## orthorhombic PbTiO3 (PTO) in Amm2, (001)-plane biaxial strain: +1.5%
HSEsol results
computed bandgap: 3.39 eV